Q: What does PBEsol on HSE06 geometries give for a Ge_{Al}-V_{Al} pair in wurtzite AlN (space group P63mc, #186) (charge +1, spin 3/2, about Cs symmetry, nucleus: Al with 4 N at 1.87 to 1.90 Å, 3.18 Å from the atom with the most spin, mean of 2 alike) (remark: the isotropic part lacks core polarization)?
A: The ²⁷Al Fermi contact coupling A_iso is -7.58 MHz and the b(²⁷Al) = (A_∥ − A_iso)/2 is 0.28 MHz.

Q: What does HSE06 give for a N_{O}-V_{Al} pair in theta-Al2O3 (charge +3, spin 1/2, on the Al site with 4 O at a mean 1.77 Å and the O site with 3 Al at a mean 1.83 Å, about Cs symmetry, nucleus: Al with 6 O at 1.82 to 2.17 Å, 3.08 Å from the atom with the most spin) (remark: the isotropic part lacks core polarization)?
A: The ²⁷Al Fermi contact coupling A_iso is 4.70 MHz and the b(²⁷Al) = (A_∥ − A_iso)/2 is 1.11 MHz.